Calculated properties

Task: estimate the DFT-HSE06 result for Cu₂MnTiS₄ (Fmm2).
Answer: volume 19.8 Å³ per atom

Q: What does PET-OMAD-S+D3(BJ) (machine-learned potential) give for hexagonal K₃Bi (P6₃/mmc) (at 4 GPa) (remark: without LO-TO splitting)?
A: The top optical phonon is 183 cm⁻¹.